{"compound": "Be2TeO", "space_group": "Cm, no. 8", "method": "PET-OMAD-S (machine-learned potential)", "remark": "doubtful: the cell and its end members may not have kept one structure", "excess enthalpy over a mechanical mixture of P63mc BeO and P63mc BeTe [meV atom⁻¹]": 314.9}